First-principles data

At the r2SCAN level, SrMg10Pd2 (Fmmm) shows an interband ε2 (0.5 eV) of 143, an interband ε2 (0.75 eV) of 76, an interband ε2 (1 eV) of 35, an interband ε2 (1.25 eV) of 24, an interband ε2 (1.5 eV) of 17 and an interband ε2 (2 eV) of 11.
At the r2SCAN+U level, ZnPuF5 (C2/c) shows a volume of 15.8 Å³ per atom.